{"formula": "ordered Sn0.5Si0.5Se2", "sg": "I-4", "case": "(1 0 1) surface", "xc": "r2SCAN+rVV10", "specific surface energy [J m⁻²]": 0.53}
{"formula": "Cs6CaV2O8Te", "sg": "P-3m1", "xc": "r2SCAN", "average volume per atom [Å^3/atom]": 28.8}
{"formula": "In4Nb7Mo5O24", "sg": "Pm", "case": "(010) surface", "xc": "r2SCAN", "specific surface energy [J m⁻²]": 0.10}
{"formula": "rubidium tin bromide", "sg": "Pnma", "xc": "HSE06+D3", "average volume per atom [Å^3/atom]": 35.3}